Simulation summary

ZrO2 in the antipolar Pbca structure, dual-substituted on the cation sublattice with 3.12% Mg and 3.12% W, fully relaxed Zr30MgWO64 supercell, one special quasi-random structure
functional: HSE06 on r2SCAN+rVV10 geometries
remark: not checked against measurements
calculated VBM–CBM gap (counting any defect levels): 3.97 eV

monoclinic (P21/c) Hf0.25Zr0.75O2 with Ca on 3.12% of the cation sites and compensating vacancies on 1.56% of the O sites, stress-free, one quasi-random Zr24Hf7CaO63 cell
functional: HSE06 on r2SCAN+rVV10 geometries
remark: not checked against measurements
calculated VBM–CBM gap (counting any defect levels): 5.18 eV